DFT results

rev-vdW-DF2 gives H at a subsurface interstitial site of Cu(110) (1.8 H atoms/nm², lowest-energy site 2.15–4.3 Å below the surface) a vertical offset of H above the highest atoms of the clean substrate of -3.71 Å, a d_min(H–Cu) of 1.83 Å and a Bader charge on H of -0.21 e.
rev-vdW-DF2 predicts that the transition state for diffusion of H into the stepped Mo(321) surface (H at 1.8 at./nm², between its strongest binding sites 0 to 2.15 Å and 2.15 to 4.3 Å under the surface) has a vertical offset of H above the highest atoms of the clean substrate of -3.29 Å, a d_min(H–Mo) of 1.78 Å and a Bader charge on H of -0.46 e.
rev-vdW-DF2 predicts that the atomic H adsorbate on the Pt(111) slab (least strongly bound atom of the H adlayer (14.8 nm⁻², 7 per cell), lowest-energy site, other adatoms remaining on the surface) has a vertical offset of H above the highest atoms of the clean substrate of 1.02 Å, a d_min(H–Pt) of 1.86 Å, a shortest distance from this hydrogen atom to another hydrogen atom of the layer of 2.79 Å and a Bader charge on H of -0.01 e.
rev-vdW-DF2 predicts that atomic H on the Pd(111) surface (1.7 H atoms/nm², most stable site) has a vertical offset of H above the highest atoms of the clean substrate of 0.84 Å, a d_min(H–Pd) of 1.81 Å and a Bader charge on H of -0.07 e.
rev-vdW-DF2 gives subsurface interstitial H under the Si-terminated NiSi2(111) surface (2.0 H atoms/nm², most stable site 2.58 to 5.16 Å deep) a vertical offset of H above the highest atoms of the clean substrate of -5.12 Å, a d_min(H–Si) of 1.76 Å and a Bader charge on H of -0.50 e.
rev-vdW-DF2 predicts that the saddle point for H migration into the Rh(111) surface (the most weakly bound atom of an adsorbed layer of 14.2 H atoms/nm² (8 per cell), with the others left on the surface, between its most stable site up to 2.15 Å deep and that 2.15 to 4.3 Å deep) has a vertical offset of H above the highest atoms of the clean substrate of -2.15 Å, a d_min(H–Rh) of 1.67 Å, a shortest distance from this hydrogen atom to another hydrogen atom of the layer of 3.18 Å and a Bader charge on H of -0.10 e.
rev-vdW-DF2 gives atomic H on the ferromagnetic Ni(111) surface (H areal density 2.1 nm⁻², minimum-energy site) a vertical offset of H above the highest atoms of the clean substrate of 0.95 Å, a d_min(H–Ni) of 1.70 Å, a Bader charge on H of -0.22 e and a change in the slab's magnetic moment of -0.4 μB.
rev-vdW-DF2 predicts that H in place of one Si atom in the top plane of the Si-terminated C54-TiSi2(111) surface (axes a < b < c, H sits at the side of the vacancy, whose formation is included) (remark: the clean surface is partly reconstructed) has a vertical offset of H above the highest atoms of the clean substrate of 0.45 Å, an off-site displacement of H of 1.68 Å, a d_min(H–Si) of 1.63 Å, a d_min(H–Ti) of 1.98 Å, a Bader charge on H of -0.60 e and a maximum host-atom displacement of 0.28 Å.
rev-vdW-DF2 predicts that the H in-diffusion saddle point for the Si termination of PtSi(011) (axes b < a < c, 1.3 H atoms/nm², between its most stable site on the surface and that up to 2.37 Å deep) has a vertical offset of H above the highest atoms of the clean substrate of -2.20 Å, a d_min(H–Pt) of 1.74 Å and a Bader charge on H of -0.02 e.
rev-vdW-DF2 gives subsurface interstitial H under the Ni/Si-terminated NiSi(111) surface (axes b < a < c, 1.3 H atoms/nm², most stable site up to 2.15 Å deep) a vertical offset of H above the highest atoms of the clean substrate of -1.20 Å, a d_min(H–Ni) of 1.56 Å, a d_min(H–Si) of 1.81 Å and a Bader charge on H of -0.32 e.
rev-vdW-DF2 gives H_Si in CoSi2(111) (Si termination, depth 4.5 Å) (H sits at the side of the vacancy, whose formation is included) a vertical offset of H above the highest atoms of the clean substrate of -5.20 Å, an off-site displacement of H of 1.06 Å, a d_min(H–Si) of 1.72 Å, a d_min(H–Co) of 1.74 Å, a Bader charge on H of -0.36 e and a maximum host-atom displacement of 0.20 Å.
rev-vdW-DF2 gives the transition state for diffusion of H into the Al/Sc-terminated Al3Sc(111) surface (the most weakly bound atom of an adsorbed layer of 10.3 H atoms/nm² (9 per cell), with the others left on the surface, between its most stable site on the surface and that up to 2.15 Å deep) (remark: the saddle leads to a state with another adatom moved) a vertical offset of H above the highest atoms of the clean substrate of 0.06 Å, a d_min(H–Al) of 1.72 Å, a d_min(H–Sc) of 2.06 Å, a nearest H–H distance for the H atom of 2.09 Å, a shortest distance from this hydrogen atom to another hydrogen atom of the layer of 2.09 Å and a Bader charge on H of -0.85 e.
rev-vdW-DF2 gives substitutional H at the Si site 3.0 Å below the Co/Si-terminated CoSi(100) surface (H sits at the side of the vacancy, whose formation is included) a vertical offset of H above the highest atoms of the clean substrate of -2.44 Å, an off-site displacement of H of 0.99 Å, a d_min(H–Co) of 1.68 Å, a Bader charge on H of -0.16 e and a maximum host-atom displacement of 0.12 Å.